With HISS, we obtain for a (100)-oriented film of PdF4 (approximately 12 Å thick, with Br on the outermost F sites) a computed bandgap energy of 1.42 eV.

With WC, we obtain for CrHfAs (P-62m) a computed bandgap energy of 0.00 eV.

Calculations on RbCl2 (P-1) with HSEsol yield a computed bandgap energy of 3.72 eV.

With GGA-PBEsol, we obtain for the (001) surface of ZrTiGe (I4/mmm) (22.3 Å film) a computed bandgap energy of 0.00 eV.

Calculations on BaGa3Al (I4mm) with r²SCAN yield a computed bandgap energy of 0.00 eV.

Calculations on the (100) facet of PtIr (P4/nmm) (thickness t = 8.2 Å) with HISS+SOC yield a computed bandgap energy of 0.00 eV.

With HSE, we obtain for the (101) surface of SrMgZn (P4/nmm) (7.9 Å film) a computed bandgap energy of 0.00 eV.

With HISS, we obtain for the (001) facet of InBa2Te4 (P21/m) (thickness t = 9.3 Å) a computed bandgap energy of 0.00 eV.

Calculations on ordered Fe3Ni4Al0.5Ga0.5 (Cmmm) with HISS yield a computed bandgap energy of 0.00 eV.

Calculations on In2Mg4N (I41/amd) with HISS yield a computed bandgap energy of 0.00 eV.

With HSE, we obtain for the (100) facet of AlAg4Au (Cmmm) (thickness t = 7.8 Å) a computed bandgap energy of 0.00 eV.

Calculations on the (001) surface of CuIn4 (P4/nbm) (5.8 Å film) with HSE yield a computed bandgap energy of 0.00 eV.

With rMS-RPBEl, we obtain for TiNa2TeO6 (R3) a computed bandgap energy of 3.16 eV.

With HISS, we obtain for the (010) facet of SnHgAg2S3Te (Cm) (thickness t = 4.1 Å) a computed bandgap energy of 2.16 eV.

With N12, we obtain for the (11-20) facet of Cu2SrSe2 (P-3m1) (thickness t = 4.1 Å) a computed bandgap energy of 1.25 eV.

With GGA-PBEsol, we obtain for Ni2CoMo (Cmcm) a computed bandgap energy of 0.00 eV.

Calculations on the (010) surface of BeZn3SeTe3 (Cm) (8.3 Å film) with PBEsol+D3(BJ) yield a computed bandgap energy of 2.04 eV.

Calculations on BiIr4As3S4 (R3) with MN15 yield a computed bandgap energy of 3.66 eV.

With DFT-LDA, we obtain for Bi2Ni (Pa-3) a computed bandgap energy of 0.00 eV.

With DFT-LDA, we obtain for an atomically thin sheet of ordered GeSe0.5Te0.5 (Pmc21) (3 monolayers) (remark: doubtful: the cells may differ in a second way, such as a distortion that only some of them made, so their differences needn't come from the stated change) a computed bandgap energy of 0.32 eV.

Calculations on Rh5Y4Ca (P4/mmm) with N12-SX yield a computed bandgap energy of 0.00 eV.

With HISS, we obtain for ordered MgGe0.5Si0.5N2 (Pmn21) a computed bandgap energy of 4.95 eV.

With r²SCAN, we obtain for the (100) facet of Cu2AgMg (I4/mmm) (thickness t = 9.6 Å) a computed bandgap energy of 0.00 eV.

Calculations on BiSn4In4Sb3 (P-43m) with HSE yield a computed bandgap energy of 0.00 eV.

Calculations on an atomically thin sheet of InSb5Se4Te5 (Cm) (2 monolayers) with sX-LDA yield a computed bandgap energy of 0.56 eV.

With BEEF-vdW, we obtain for the (100) facet of AlRh3 (I4/mmm) (thickness t = 7.6 Å) a computed bandgap energy of 0.00 eV.

With TM, we obtain for ZnCaBaAs2 (Cmc21) a computed bandgap energy of 0.54 eV.

With rVV10, we obtain for an atomically thin sheet of ordered Hf0.75Ti0.25S0.75Se1.25 (Pm) (2 monolayers) a computed bandgap energy of 0.22 eV.

Calculations on the (010) facet of ordered Ga1.5Al0.5NAs (Cm) (thickness t = 7.1 Å) with HSE yield a computed bandgap energy of 1.45 eV.

Calculations on an atomically thin sheet of PdTeI2 (P21/m) (1L) with HSE06+D3(BJ) yield a computed bandgap energy of 0.77 eV.

With HSE, we obtain for InAl4As4Sb (Imm2) a computed bandgap energy of 1.27 eV.

Calculations on Ni3B (I-42m) with HISS yield a computed bandgap energy of 0.00 eV. When Ni3B (Pnma) is measured, the band gap is 0 eV (a metal, no gap).